Formula, Space group, System, Theory, Result
Ga4Al4N7P, Pm, "Si substituting for Al (site 1 of 4), 1 in 8", r²SCAN, a 5.594 Å; unit-cell edge length b 3.225 Å; c-axis length 10.63 Å; average distance from the impurity site to the 3 nearest atoms 1.798 Å; volume change per atom 0.415 %
ordered In0.125Al0.875P0.375As0.625, Cm, -, r²SCAN, a 17.44 Å; unit-cell edge length b 3.998 Å; c-axis length 13.26 Å
Ta3Nb5P8, Cm, "C substituting for P (site 4 of 8), 1 in 16", r²SCAN, a 15.12 Å; unit-cell edge length b 3.317 Å; c-axis length 11.87 Å; average distance from the impurity site to the 6 nearest atoms 2.395 Å; volume change per atom -1.589 %
WRu2Ni2, Fmm2, -, r²SCAN, a 3.751 Å; unit-cell edge length b 3.753 Å; c-axis length 18.23 Å; volumetric mass density 13.03 g/cm^3; avg. NN distance rNN 2.579 Å; avg. distance from W to its 12 NNs 2.671 Å
YCu2BiO2Se2, P4mm, "phosphorus-on-selenium substitution (site 1 of 2), substitution level 1/8", r²SCAN, a 3.880 Å; c-axis length 8.916 Å; average distance from the impurity site to the 4 nearest atoms 2.299 Å; volume change per atom -0.152 %
ordered In0.2Ga0.8As0.4Sb0.6, I-4m2, -, r²SCAN, a 4.265 Å; c-axis length 30.24 Å; volumetric mass density 5.487 g/cm^3; avg. NN distance rNN 2.581 Å; minimum distance between any two atoms 2.524 Å
Hf4Zr2CN5, C2/m, "P substituting for N (site 2 of 3), 1 in 15", r²SCAN, a 5.650 Å; unit-cell edge length b 9.797 Å; c-axis length 5.645 Å; average distance from the impurity site to the 6 nearest atoms 2.436 Å; volume change per atom 2.964 %
Co5NiAg2, Cm, "platinum-on-silver substitution (next to 2 Ag and 11 Co), substitution level 1/6", GGA-PBEsol, a 9.046 Å; unit-cell edge length b 2.588 Å; c-axis length 8.737 Å; average distance from the impurity site to the 13 nearest atoms 2.643 Å; volume change per atom -0.513 %